{"compound": "chalcopyrite MgSnAs2", "system": "Al on the Mg site, 1 in every 8 substituted", "method": "PBEsol+D3(BJ)", "computed maximum bandgap in the neighbourhood of the Fermi energy [eV]": 0.297, "computed E_LUMO − E_HOMO [eV]": 0.000}